Simulation summary

crystal; space group; case; method; remark; calculated widest band gap in the vicinity of the Fermi level [eV]
Zn2SSe; P1; neutral Zn-on-Se antisite defect (site 2 of 3), 36-atom supercell; PBEsol+D3; doubtful: a missing or small moment may come from starting with too little spin, or none; 1.248